Calculated properties

Crystal	Space group	Theory	Wavelength of the dip in R(λ) [nm]	Reflectivity at the dip wavelength [%]
ZnCuZrHf	F-43m, cubic	r2SCAN	420	42
CmPd3	Pm-3m	r2SCAN	630	35
Ru₃Tb₂Si₅	Ibam, orthorhombic	r2SCAN	410	40
IrMn₂Sr₃O₉	P-3m1, trigonal	r2SCAN+U	520	24
SnZnSc	P6₃/mmc, hexagonal	r2SCAN	490	49
LiGe	I4₁/amd, tetragonal	r2SCAN	520	54
InZn₆Y₂	P-3m1, trigonal	r2SCAN	480	53
Ga₃Pt₂Y	P6/mmm, hexagonal	r2SCAN	410	37
EuKS₂	R-3m, rhombohedral	r2SCAN+rVV10	570	11
In₅CuNiLa	Imm2, orthorhombic	r2SCAN	490	58
Ni₂PaAcSi₂	P-3m1, trigonal	r2SCAN	430	42
La4O2Se3	C2/m	r2SCAN	600	10